DFT results

[PBEsol, Reuss's bound at 300 K] Li4Mg2GaAl (space group P-4m2): Reuss lower bound on the bulk modulus at T = 300 K from GGA-PBEsol = 32 GPa
[PBEsol, Reuss's bound at 300 K] Sb3ZnZr5 (space group P63/mcm, no. 193): Reuss lower bound on the bulk modulus at T = 300 K from GGA-PBEsol = 121.8 GPa
[PBEsol, Reuss's bound at 300 K] Al2Hf6Ir (space group P-62m, no. 189): Reuss lower bound on the bulk modulus at T = 300 K from GGA-PBEsol = 124 GPa
[PBEsol, Reuss's bound at 300 K] B4Fe4Zn (space group P-4m2, no. 115): Reuss lower bound on the bulk modulus at T = 300 K from GGA-PBEsol = 203.5 GPa
[PBEsol, Reuss's bound at 300 K] CaScTcH6 (space group F-43m): Reuss lower bound on the bulk modulus at T = 300 K from GGA-PBEsol = 73 GPa
[PBEsol, Reuss's bound at 300 K] B1 thulium monoantimonide: Reuss lower bound on the bulk modulus at T = 300 K from GGA-PBEsol = 66 GPa
[PBEsol, Reuss's bound at 300 K] Hg3Tl (space group Pm-3m, no. 221): Reuss lower bound on the bulk modulus at T = 300 K from GGA-PBEsol = 28 GPa
[PBEsol, Reuss's bound at 300 K] PdPt2Ta (space group Pmmn, no. 59): Reuss lower bound on the bulk modulus at T = 300 K from GGA-PBEsol = 266.6 GPa
[PBEsol, Reuss's bound at 300 K] Lu4NiGa12 (space group Im-3m): Reuss lower bound on the bulk modulus at T = 300 K from GGA-PBEsol = 84 GPa
[PBEsol, Reuss's bound at 300 K] Sc3SnB (space group Pm-3m): Reuss lower bound on the bulk modulus at T = 300 K from GGA-PBEsol = 86 GPa
[PBEsol, Reuss's bound at 300 K] As4Ho2MgTh (space group P4/mmm, no. 123): Reuss lower bound on the bulk modulus at T = 300 K from GGA-PBEsol = 80 GPa
[PBEsol, Reuss's bound at 300 K] CaSeO2 (space group P1): Reuss lower bound on the bulk modulus at T = 300 K from GGA-PBEsol = 29 GPa